{"compound": "ordered Ge0.25Si0.75", "space_group": "R3, rhombohedral", "method": "r2SCAN+rVV10", "remark": "doubtful: it includes the strain energy of another functional's geometry", "formation energy [eV atom⁻¹]": 0.0}
{"compound": "AgNO3 (silver(I) nitrate)", "space_group": "R-3c, rhombohedral", "experiment": "AgNO3 (Pbca): formation enthalpy -124.39 kJ/mol, or -0.25784 eV/atom (298.15 K)", "method": "DFT-PBE", "remark": "doubtful", "formation energy [eV atom⁻¹]": -0.3}
{"compound": "ScTe (scandium monotelluride)", "space_group": "P63mc, hexagonal", "method": "DFT-PBE", "formation energy [eV atom⁻¹]": -0.7}
{"compound": "Pb2SnGeF8", "space_group": "P4mm, tetragonal", "method": "DFT (LDA)", "remark": "doubtful: it includes the strain energy of another functional's geometry", "formation energy [eV atom⁻¹]": -2.5}